## tin substituting for gallium together with added fluorine near the amorphous Al2O3/amorphous InGaZnO4 interface, 2.5 angstroms inside the InGaZnO4 (amorphous) from interface 1
r²SCAN results
remark: one site in one model; includes a wider rearrangement of the stack; not checked against measurements
energy to release F to an interstitial site 6.3 Å into amorphous InGaZnO4, Fermi level at the VBM of amorphous InGaZnO4: -0.38 eV
binding energy (positive if bound) relative to interstitial F 6.3 Å into the amorphous InGaZnO4, Fermi level at mid-gap of amorphous InGaZnO4: 0.40 eV
binding energy (positive if bound) relative to interstitial F 6.3 Å into the amorphous InGaZnO4, Fermi level at the CBM of amorphous InGaZnO4: 0.40 eV